First-principles data

According to r2SCAN ΔSCF on r2SCAN+rVV10 geometries, a surface Zn atom (bonded to 4 O, and to Cl of the adsorbate; 1.0 Å below the adsorbate-free surface's top heavy atom) beside the adsorbed product of the step O-H* + MoO2Cl2 → O-MoO2Cl* + HCl on hydroxylated wurtzite ZnO(0001) with a bridging OH density of 5.6 × 10¹⁴ cm⁻² (0.92 nm⁻² coverage) (remark: its lab check passed, but had no case like this; the slab has an unscreened polarization field; the product may have lower forms) has a final-state (screening) part of the Zn 2p3/2 shift (relative to the substrate's own line) of 0.26 eV.